First-principles data

When one impact of a neutral 25 eV Xe atom on Cl/Si0.5Ge0.5(100)-(2×1) at a coverage of 1 Cl per dimer atom (θ = 0°, impact point 0.1 Å from the uppermost Si atom, impact parameter 0.64 Å to an Cl at +1.9 Å and 0.10 Å to an Si at 0 Å relative to the top, Ts = 0 K) is calculated with r2SCAN molecular dynamics (remark: one trajectory, not a mean), the max. Xe depth relative to the highest host atom (positive below, negative above) is -0.18 angstrom, the minimum over time of the distance from the projectile to the nearest Cl atom is 2.11 angstrom, the minimum over time of the distance from the projectile to the nearest Ge atom is 2.65 angstrom, the minimum over time of the distance from the projectile to the nearest Si atom is 2.42 angstrom, the highest recoil energy among the slab's silicon atoms is 2.13 eV and the highest recoil energy among the slab's germanium atoms is 1.62 eV.